crystal  space group  case  method  result
ScAlN2  P3m1  at 5 GPa  r²SCAN  cell length a 3.300 Å; length of lattice vector c 5.111 Å; ρ<sub>calc</sub> 3.443 g cm⁻³; average nearest-neighbor distance 1.923 Å; d<sub>min</sub>(Al–first shell) 1.860 Å; maximum first-shell Al–neighbour separation r<sub>max</sub> 1.964 Å
B2NP  P-4m2  at 6 GPa  r²SCAN  cell length a 2.880 Å; length of lattice vector c 8.102 Å; ρ<sub>calc</sub> 3.291 g cm⁻³; average nearest-neighbor distance 1.737 Å; d<sub>min</sub>(N–first shell) 1.661 Å; maximum first-shell N–neighbour separation r<sub>max</sub> 1.675 Å